First-principles data

According to HSE06 ΔSCF on r2SCAN geometries, a Zn atom (neighbours O at 1.90, 1.99, 2.01 and 2.06 Å; nearest metal Ga at 2.73 Å; 2.07 Å from the defect) at an O vacancy (charge +2; the missing O was bonded to 1 In and 3 Zn; nearest metals Zn at 2.1 Å, In at 2.2 Å, Zn at 2.7 Å, Zn at 2.8 Å and Ga at 3.3 Å) in InGaZnO4 in a low-density amorphous state at 5.53 g/cm³ (remark: not checked against measurements; a learned potential made the glass; without the cell's charged background, about 0.2 eV higher per unit of positive charge) has a Zn 2p core-level binding energy shift relative to the Zn average in the defect-free film of 0.66 eV.
At the DFT-r2SCAN level, self-trapped holes (a peroxide at charge +2) in amorphous In-Zn oxide (In:Zn = 1:2) (on atoms within a few Å of an O site at the top of the valence band, originally bonded to Zn at 1.93 Å, Zn at 1.97 Å, Zn at 2.00 Å, Zn at 2.03 Å, Fermi level at the conduction band minimum, against the perfect film) (remark: a learned potential made the glass; not checked against measurements, and a related check on crystals missed; one site in one model; the holes would rather be in the valence band) shows a defect formation energy, q = +2 of 2.83 eV.
At the r2SCAN+rVV10 level, one H2 molecule in Ta2O5 in the amorphous state (diffusion bottleneck of a single cell, in an Ta8O8 ring, centered 1.5 Å from the closest atom of the guest-free glass, closest contact d(H–O) = 1.86 Å) (remark: a learned potential made the glass; bonds of the glass change; a lower path may be missing; the top is approximate, as no saddle converged) shows a hop distance over the barrier of 2.1 Å, a max. net displacement of a matrix atom in the diffusion jump of 1.4 Å, an activation energy for that single hop out of the shallower well (coarser computational settings) of 0.07 eV and a single-hop migration barrier from the deeper site (coarser settings) of 0.47 eV.
At the optB88-vdW//rev-vdW-DF2 level, the reaction 1/2 [Cu(iPr-amd)]2(g) + 3/2 [AlCl3]2(g) + 11/2 H2(g) → CuAl2(s) + AlH2(iPr-amd)(g) + 9 HCl(g) (iPr-amd: N,N'-diisopropylacetamidinate) (remark: this method missed its lab check, putting depositions too far uphill) shows a ZPE-uncorrected reaction energy (electronic energies only) of 10.00 eV, a free energy change of the reaction at 200 °C, 1 bar of each gas of 7.84 eV, a free energy change of the reaction at 300 °C, 1 bar of each gas of 7.40 eV and a free energy change of the reaction at 400 °C, 1 bar of each gas of 6.97 eV.
According to harmonic transition-state theory on rev-vdW-DF2, SiH2* → SiH* + H* on Si-precovered Co/Si-terminated CoSi(100) (12.8 Si/nm²) (slab area 1.17 × 10⁻¹⁴ cm² per cell) (remark: this method missed its lab check on clean surfaces' barriers; the surface itself rearranges; the layer rearranges into a higher form than its reference, and a lower one may exist) has a log10 of the reverse rate coefficient in s⁻¹ per surface site at 300 °C, for unit coverages of the reacting species of 8.6.
According to ωB97M-V//r2SCAN+rVV10, the reaction FC6H4NH2 → C6H5FN* + H* (by N-H scission, opening one of the surface's Si-N bonds) on NH2/NH-terminated amorphous Si3N4 (4.3 NH2/nm², 4.3 NH/nm²) (1.16 nm² of surface per supercell) (remark: not checked against measurements; its edge-sharing tetrahedra may be unusually reactive; one patch of a glass that a learned potential made; the slab has a lower form) has a reaction energy to the adsorbed products, relative to the separated reactants of -0.76 eV.
At the a collision-limit estimate on r2SCAN-D4//PBE0-D3(BJ) level, the gas-phase reaction Nb(nPr)F4 → NbF4 + nPr (remark: not checked against measurements) shows a log10 of an upper bound on the high-pressure rate constant in s⁻¹ at 200 °C of -4.0, a log10 of an upper bound on the high-pressure rate constant in s⁻¹ at 300 °C of 0.2 and a log10 of an upper bound on the high-pressure rate constant in s⁻¹ at 400 °C of 3.1.
According to r2SCAN+rVV10, the reaction PH2C(CH3)3(g) → PH2* + C(CH3)3* (dissociative adsorption) at two bonded surface atoms (bare Si and bare Si) on otherwise H-saturated Si(110) (slab model with a 1.25 nm² lateral cell) has a formed P-Si bond length in the final state (FS) of 2.29 Å and a formed C-Si bond length in the final state (FS) of 1.97 Å.
According to rev-vdW-DF2//r2SCAN+rVV10, the reaction O-H* + MoO2Cl2 → O-MoO2Cl* + HCl at a full inhibitor layer of benzenethiol (bound by PhSH + OH* → C6H5S* + H2O; 2.7 per nm²), less one molecule per cell, on OH-terminated amorphous Al2O3 (7.2 OH nm⁻²) (1.11 nm² of surface per supercell) (remark: not checked against measurements; one patch of a glass that a learned potential made; the slab has a lower form) has an E_TS relative to the separated reactants of 0.15 eV, an E_a from the adsorbed state of 1.34 eV, a reaction energy to the adsorbed products, relative to the separated reactants of -0.16 eV and a net reaction energy with reactants and products at infinite separation of 0.02 eV.
According to LAK on r2SCAN geometries, an O atom (bonded to 2 In and 1 Ga; to 3 In and 1 Ga without the defect; 3.40 Å from the defect) at an O vacancy holding two H (charge +2; as one H on metal and a hydroxyl; the missing O was bonded to 2 Ga and 1 Zn; nearest metals Ga at 1.8 Å, Ga at 1.9 Å, Zn at 2.1 Å, Ga at 2.5 Å and Ga at 3.7 Å) in amorphous multicomponent oxide with In, Ga and Zn cations in a mole ratio of 2:1:1 (remark: such values missed their lab check; a learned potential made the glass) has a ¹⁷O quadrupolar coupling constant C_Q of -3.89 MHz.
At the scalar-relativistic MP2 level, an isolated neutral B–Tl atom pair (most stable electronic state found, E = 0 for the dissociated atoms) (remark: not checked against measurements; lacks spin-orbit coupling, which matters here) shows an interatomic potential at 1.4 Å of 8.726 eV, an interatomic potential at 1.5 Å of 4.786 eV, an interatomic potential at 1.6 Å of 2.364 eV, an interatomic potential at 1.8 Å of -0.202 eV and an interatomic potential at 2 Å of -1.113 eV.
At the ωB97X-D3(BJ) level, gaseous SnS (name: tin monosulfide) shows a Sn–S distance of 2.181 Å.
At the DFT-r2SCAN level, an O atom (bonded to 2 In and 2 Zn; 3.03 Å from the defect) at an O vacancy holding two H (charge +2; as one H on metal and a hydroxyl; the missing O was bonded to 1 In and 3 Zn; nearest metals Zn at 1.9 Å, Zn at 1.9 Å, In at 2.4 Å, Zn at 2.5 Å and Zn at 3.0 Å) in non-crystalline In-Zn oxide of metal composition In:Zn = 1:3 (remark: such values missed their lab check; a learned potential made the glass) shows a ¹⁷O quadrupolar coupling constant C_Q of -1.73 MHz and a η (EFG) of 0.61.
According to DFT-HSE06, a B-on-Hf substitution (B_Hf) in monoclinic hafnium oxide in P21/c (charge +1, spin 1, about C1 symmetry, nucleus: Hf with 7 O at 2.02 to 2.34 Å, 4.03 Å from the atom with the most spin) (remark: a lower, rearranged state exists; the isotropic part lacks core polarization) has a Hf-177 isotropic HFCC of -17.0 MHz and a ¹⁷⁷Hf dipolar HFC A_dip (A∥ = A_iso + 2A_dip) of 0.50 MHz.
According to r2SCAN+rVV10//rev-vdW-DF2, the surface reaction MoI2(ads) + H(ads) → MoI(ads) + HI(ads) on Mo(321) (remark: the same calculation in rev-vdW-DF2 missed its lab check; no saddle, and the path may rise further; the top lies below the separated reactants or products) has a top of the proposed energy profile, referenced to the individually adsorbed reactants of 2.21 eV.
According to rev-vdW-DF2, AlH2(N(CH3)2) adsorbed on Al-terminated Al3Ti(110) (remark: some starts fell apart, so it may be short-lived) has a shortest Al_ads–Al_surf distance of 2.70 Å, a nearest-neighbour Al_ads–Ti_surf distance of 2.80 Å, a nearest-neighbour N_ads–Al_surf distance of 2.01 Å, a nearest-neighbour H_ads–Al_surf distance of 1.75 Å, an Al-N bond length of the adsorbed species of 2.00 Å and a C-N bond length of the adsorbed species of 1.48 Å.
At the transition-state theory on rev-vdW-DF2//r2SCAN+rVV10 level, the reaction HfCl4 → HfCl3* + Cl* at a full inhibitor layer of butanal (bound by butanal → C4H7O* + ½ H2; 5.6 per nm²) on bare TiN(100) (1.78 nm² cell, gas at 10 Pa) (remark: not checked against measurements; an unconfirmed saddle; other bonds change too; with estimated vibrations) shows a log10 of the backward rate constant (s⁻¹) at 250 °C of 5.0.
At the r2SCAN-D4//ωB97X-D3(BJ) level, the gas-phase dissociative ionization e⁻ + NHiPr → (CH3)2CNH⁺ + H + 2 e⁻ (parent molecule: isopropylaminyl radical) (remark: not checked against measurements) shows a reaction threshold energy from thermochemistry at 0 K of 9.89 eV.
According to DFT-PBEsol, the band of the Hf-O stretch of O bonded to Ge and Hf (mixed with the Ge-O stretch of O bonded to Ge and Hf; one mode per cell) at the reacting site after the step O-H* + HfCl4 → O-HfCl3* + HCl on Ge(100)-(2×1) with coadsorbed OH and H (one pair per dimer, all OH along one edge of the dimer row) (computational cell 1.3 nm² in area) (remark: not checked against measurements; the product may have lower forms) has an absolute IR intensity A per cell (E-field perpendicular to the surface) of 120 km/mol.
According to DFT-r2SCAN, an O atom (bonded to 2 Ga and 1 Zn; 3.77 Å from the defect) at interstitial H (charge -1; as a hydroxyl; nearest metals Ga at 2.3 Å, Zn at 2.4 Å, Zn at 2.7 Å, Zn at 2.8 Å and In at 3.0 Å) in amorphous In-Ga-Zn oxide (In:Ga:Zn = 1:3:6) (remark: not checked against measurements; a learned potential made the glass; metals trap two of the electrons, and in HSE06 such forms are almost never as stable as charge +1; without the cell's charged background, about 0.2 eV higher per unit of positive charge; with the core hole its sign may differ) has an O 1s binding energy shift in the initial-state approximation, relative to the O mean in the pristine film of -0.13 eV and an initial-state contribution to the O 1s binding energy shift, referenced to the same atom with no defect present of 0.10 eV.
According to HSE06-D3(BJ)//r2SCAN+rVV10, the reaction Al* + 3 F* + 2 C2H6(g) → Al vacancy + AlF(C2H5)2(g) + 2 HF(g) at a top Al atom (originally bonded to 5 F) on α-AlF3(01-12), five-coordinated site (periodic surface cell, 1.92 nm² in area) (remark: r2SCAN+rVV10 missed its lab check on which materials etch) has an overall reaction energy per removed atom of 8.98 eV.
According to DFT-PBEsol, single-crystal tantalum with (100) surface orientation has an E_vac − E_F of 3.87 eV.
At the DFT-r2SCAN level, Te substituting for O at the I2 intrinsic stacking fault on (0001) in zinc oxide (ZnO) in P63mc (in the q = 0 charge state) shows a tellurium Bader net charge at the nearest site to the fault plane of -0.64 e, a nearest-neighbour distance of Te at the site closest to the fault plane of 2.469 Å, a Q_Bader(Te), far from the fault of -0.66 e, a d_NN(Te) far from the fault of 2.473 Å and a relaxation volume Ω_rel in the bulk-like region distant from the fault of 21.0 Å³.
According to HSE06-D3//r2SCAN+rVV10, the HCl/anatase TiO2(101) adsorption system with a bare substrate (undissociated, 0.86 molecules/nm²) (remark: not checked against measurements) has a ΔE_ads (negative means binding) of -0.57 eV.
At the HSE06+rVV10 on r2SCAN+rVV10 geometries level, In adatom on free-standing O-doped 1H-MoSe2 monolayer (one upper-face Se replaced by O) (at its adsorption site for approach from above, sheet supercell of 81 atoms) (remark: the spin state depends on the k-mesh) shows an ε_HOMO relative to E_vac on the atom's side of -4.11 eV and a lowest unoccupied eigenvalue aligned to the electrostatic vacuum potential on the atom's side of -3.72 eV.
According to HSE06 on r2SCAN geometries, an O atom (bonded to 2 In, 1 Ga and 1 Zn; 3.21 Å from the defect) at interstitial H (charge -1; as H on metal; nearest metals In at 1.9 Å, In at 2.0 Å, Zn at 3.1 Å, Zn at 3.3 Å and Zn at 3.5 Å) in amorphous multicomponent oxide with In, Ga and Zn cations in a mole ratio of 2:1:2 (remark: such values missed their lab check; a learned potential made the glass; usually not the lowest form at this charge; includes a lasting rearrangement of the glass) has a ¹⁷O quadrupolar coupling constant C_Q of -1.87 MHz.
At the scalar-relativistic r2SCAN level, an isolated neutral Be–Ar atom pair (lowest unrestricted SCF solution located) shows a ⟨S**2⟩ at r = 0.7 Å of 2.01, a ⟨S**2⟩ at r = 0.8 Å of 0.00, a ⟨S**2⟩ at r = 0.9 Å of 0.00, a ⟨S**2⟩ at r = 1 Å of 0.00, a ⟨S**2⟩ at r = 1.1 Å of 0.00 and a ⟨S**2⟩ at r = 1.2 Å of 0.00.
According to scalar-relativistic Hartree-Fock, an isolated neutral Be–I atom pair (most stable electronic state found, E = 0 for the dissociated atoms) (remark: not checked against measurements) has an interatomic potential at 1 Å of 52.73 eV, an interatomic potential at 1.1 Å of 36.17 eV, an interatomic potential at 1.2 Å of 24.41 eV, an interatomic potential at 1.3 Å of 15.93 eV, an interatomic potential at 1.4 Å of 9.848 eV and an interatomic potential at 1.5 Å of 5.561 eV.
According to DFT-HSE06, monoclinic (P21/c) ZrO2 with Al on 12.5% of the cation sites, Ge on 6.25% of the cation sites and compensating vacancies on 3.12% of the O sites (stress-free, one quasi-random Zr26Al4Ge2O62 cell) (remark: not checked against measurements) has a min(a_pc, b_pc, c_pc) of 5.108 Å, a length of the middle pseudocubic axis of 5.110 Å and a pseudocubic long-axis length of 5.304 Å.
At the r2SCAN on HSE06 geometries level, the Fe-vacancy pair (Fe_Ga–V_Ga) in α-gallium nitride (charge -3, spin 5/2, about C1 symmetry, nucleus: Ga with 4 N at 1.86 to 1.98 Å, 3.13 Å from the atom with the most spin) shows an e²qQ/h for ⁶⁹Ga of -24.9 MHz and a spin-up minus spin-down electron count in the atom's Voronoi cell of 0.023 electrons.
At the r2SCAN+rVV10 level, a Pca2_1 Hf0.5Zr0.5O2 (001) slab in vacuum (4 cation layers) (spontaneous polarization along c, Hf/Zr/Hf/Zr plane sequence, 1 OH⁻/26 Å² added to the + face, 1 H⁺/26 Å² to the − face) (remark: the same calculation in HSE06 missed its lab check; sensitive to the arrangement of H; the k-mesh can miss a band edge) shows a bulk-referenced ionization potential of the positively polarized surface of 6.96 eV and an ionisation energy I from bulk E_v at the surface with negative bound charge of 6.90 eV.
According to r2SCAN+rVV10 with PBEsol's Born charges and ε∞, CaTiO3 (perovskite, 8 f.u. cell, 1 La in place of Ca, 1 N in place of O) (lowest-energy configuration found, zero stress, space group P1, pseudocubic axes a ≤ b ≤ c, single-domain response at 0 K and constant strain) (remark: this method missed its lab check; functionals disagree on how polar it is; the cell is polar, so this may be a frozen ferroelectric's response; r2SCAN+rVV10 overestimates undoped CaTiO3's permittivity) has a mean static dielectric constant ε_0 of 223, a static relative permittivity along the a axis of 152, a static relative permittivity along the b axis of 195 and a static permittivity parallel to the c axis of 321.